Computed values

Q: What does r2SCAN meta-GGA give for Ca3MgNp2N6 in C2/m, no. 12?
A: The site moments (Np) is 1.76 μB.

Task: estimate the r2SCAN meta-GGA result for Sr3Ni4Ge4 in I-43m.
Answer: site moments (Ni) 0.35 μB and site moments (Ge) 0.04 μB

Q: What does r2SCAN meta-GGA give for NiIr2Cu in P4mm, no. 99?
A: The site moments (Ni) is 0.48 μB.

Task: estimate the r2SCAN meta-GGA result for Ba12SrAu6 in Im-3, no. 204.
Answer: site moments (Sr) 0.06 μB

Q: What does r2SCAN meta-GGA give for Pu3CSb in Pm-3m?
A: The site moments (Pu) is 4.62 μB, the site moments (C) is -0.45 μB and the site moments (Sb) is -0.17 μB.

Q: What does r2SCAN meta-GGA give for Fe3Pd4Cu in I4/mmm, no. 139?
A: The site moments (Pd) is 0.35 μB and the site moments (Cu) is 0.05 μB.

Task: estimate the r2SCAN meta-GGA result for EuAl3CmO7 in Cmm2, no. 35.
Answer: site moments (Eu) 6.74 μB and site moments (Cm) -6.40 μB

Q: What does r2SCAN meta-GGA give for Sc6PdSb2 in P-62m, no. 189?
A: The site moments (Pd) is 0.12 μB and the site moments (Sb) is -0.03 μB.